Calculations on isolated Ga atom on defective free-standing ML 1T-SnS2 (one V_S, upper S sublayer) (where it lands from above, in a periodic sheet of 47 atoms) with HSE06+rVV10 on r²SCAN+rVV10 geometries yield a highest occupied level relative to vacuum on the atom side of -5.75 eV and a LUMO energy referenced to vacuum at the atom-bearing face of -5.01 eV. With r²SCAN+rVV10, we obtain for one Ta atom on free-standing monolayer 1H-WSe2 with two neighbouring Se vacancies in the upper face (where it lands from above, in a periodic sheet of 79 atoms) a highest occupied level relative to vacuum on the atom side of -4.51 eV and a LUMO energy referenced to vacuum at the atom-bearing face of -4.06 eV. With HSE06+rVV10 on r²SCAN+rVV10 geometries, we obtain for Cs adatom on free-standing O-doped 1H-MoS2 monolayer (one upper-face S replaced by O) (where it lands from above, in a periodic sheet of 81 atoms) (remark: the spin state depends on the k-mesh) a highest occupied level relative to vacuum on the atom side of -3.70 eV and a LUMO energy referenced to vacuum at the atom-bearing face of -3.41 eV. With r²SCAN+rVV10, we obtain for single K adatom on a free-standing pristine 1T-PtSe2 monolayer (where it lands, in a periodic sheet of 48 atoms) (remark: the spin state depends on the k-mesh) a highest occupied level relative to vacuum on the atom side of -3.41 eV and a LUMO energy referenced to vacuum at the atom-bearing face of -3.13 eV. Calculations on single V atom on free-standing ML 1H-WSe2 with one empty Se column (where it lands, in a periodic sheet of 79 atoms) with HSE06+rVV10 on r²SCAN+rVV10 geometries yield a highest occupied level relative to vacuum on the atom side of -5.17 eV and a LUMO energy referenced to vacuum at the atom-bearing face of -3.62 eV. Calculations on single Na atom on free-standing ML 1T-ZrS2 with a top-bottom S vacancy pair at the shortest possible separation (where it lands, in a periodic sheet of 46 atoms) with r²SCAN+rVV10 (remark: the spin state depends on the k-mesh) yield a highest occupied level relative to vacuum on the atom side of -5.18 eV and a LUMO energy referenced to vacuum at the atom-bearing face of -5.04 eV. With r²SCAN+rVV10, we obtain for isolated Hf atom on free-standing monolayer 1H-MoS2 containing a tilt grain boundary of misorientation angle 21.8° made of 5- and 7-membered rings with Mo-Mo homoelemental bonds (where it lands, in a periodic sheet of 120 atoms) (remark: the cell has a second, opposite boundary) a highest occupied level relative to vacuum on the atom side of -5.27 eV and a LUMO energy referenced to vacuum at the atom-bearing face of -4.99 eV. With HSE06+rVV10 on r²SCAN+rVV10 geometries, we obtain for Ni single atom on free-standing 1L h-BN with a four-atom vacancy cluster (one N plus three neighbours) terminated by 6 H, one per rim atom (where it lands, in a periodic sheet of 74 atoms) a highest occupied level relative to vacuum on the atom side of -4.26 eV and a LUMO energy referenced to vacuum at the atom-bearing face of -2.28 eV. Calculations on individual Mg atom on a substrate-free, vacancy-free h-BN single layer (where it lands, in a periodic sheet of 72 atoms) with HSE06+rVV10 on r²SCAN+rVV10 geometries yield a highest occupied level relative to vacuum on the atom side of -4.98 eV and a LUMO energy referenced to vacuum at the atom-bearing face of -1.26 eV. Calculations on one In adatom on free-standing monolayer 1T-PtSe2 with one Pt vacancy (where it lands from above, in a periodic sheet of 47 atoms) with r²SCAN+rVV10 yield a highest occupied level relative to vacuum on the atom side of -4.75 eV and a LUMO energy referenced to vacuum at the atom-bearing face of -4.34 eV. With HSE06+rVV10 on r²SCAN+rVV10 geometries, we obtain for single Pt atom on free-standing monolayer 1H-MoSe2 with a V_MoSe3 vacancy complex (one Mo and three neighbouring Se, cut from the upper face) (where it lands from above, in a periodic sheet of 77 atoms) a highest occupied level relative to vacuum on the atom side of -5.68 eV and a LUMO energy referenced to vacuum at the atom-bearing face of -4.79 eV. Calculations on free-standing monolayer 1H-MoS2 with three empty S columns about one ring (in a periodic sheet of 75 atoms) with r²SCAN+rVV10 yield an energy of the highest occupied state referenced to the vacuum level of -5.76 eV and a LUMO energy relative to the vacuum level of -5.40 eV.